Calculations on a Ge dangling bond (backed by two Ge and one O) near the interface of Al2O3 on Ge(001) (0.9 Å into the Ge from interface 1, the upper (001) face of Ge against Al2O3, total charge -1, reaction: Ge-H + H in a bond of the channel → bare Ge + H2) with HSE06 hybrid DFT (remark: one path at one site in one model; not checked against measurements) yield an energy of the transition state relative to the neutral dangling bond alone, H2 in the gas and an electron at the conduction edge of Ge of 1.16 eV and an energy of the final state relative to the neutral dangling bond alone, H2 in the gas and an electron at the conduction edge of Ge of -0.44 eV.